compound, space group, functional, calculated smallest direct gap [eV]
Mg₂NiPdO₆, No. 146, ωB97X, 7.923